formula & case & method & remark & reaction energy (each species adsorbed separately) [eV] \\
\hline
reaction Ru(chd)(CO)3* + O* → Ru(CO)3* + cyclo[CH(O)CH2CH2CHCHCH]* on Ru(10-15) & chd: 1,3-cyclohexadiene & optB88-vdW//rev-vdW-DF2 & this method puts whole depositions too far uphill & -0.50 \\
loss of one O atom from adsorbed OCH(O)NCHO to the Cu(111) surface, leaving OCHNCHO* and O* & - & rev-vdW-DF2 & not checked against measurements & -0.49 \\